Calculated properties

LaZn<sub>2</sub> in P-62m was studied in r2SCAN meta-GGA, where its interband part of Im ε(ω) at a photon energy of 0.5 eV equals 74, its interband part of Im ε(ω) at a photon energy of 0.75 eV equals 53, its interband part of Im ε(ω) at a photon energy of 1 eV equals 47, its interband part of Im ε(ω) at a photon energy of 1.25 eV equals 45, its interband part of Im ε(ω) at a photon energy of 1.5 eV equals 31 and its interband part of Im ε(ω) at a photon energy of 2 eV equals 29.
La<sub>2</sub>AgAuSn<sub>2</sub> in P3m1 was studied in r2SCAN meta-GGA, where its interband part of Im ε(ω) at a photon energy of 3 eV equals 11 and its interband part of Im ε(ω) at a photon energy of 5 eV equals 8.6.
CuAgZn<sub>2</sub> in I-4m2 was studied in r2SCAN meta-GGA, where its interband part of Im ε(ω) at a photon energy of 0.5 eV equals 8.9, its interband part of Im ε(ω) at a photon energy of 0.75 eV equals 19, its interband part of Im ε(ω) at a photon energy of 1 eV equals 39, its interband part of Im ε(ω) at a photon energy of 1.25 eV equals 26, its interband part of Im ε(ω) at a photon energy of 1.5 eV equals 9.6 and its interband part of Im ε(ω) at a photon energy of 2 eV equals 12.
Within r2SCAN meta-GGA, full-Heusler Co<sub>2</sub>TiSi is found to have an interband part of Im ε(ω) at a photon energy of 0.5 eV of 9.3, an interband part of Im ε(ω) at a photon energy of 0.75 eV of 7.5, an interband part of Im ε(ω) at a photon energy of 1 eV of 8.0, an interband part of Im ε(ω) at a photon energy of 1.25 eV of 11, an interband part of Im ε(ω) at a photon energy of 1.5 eV of 9.6 and an interband part of Im ε(ω) at a photon energy of 2 eV of 7.5.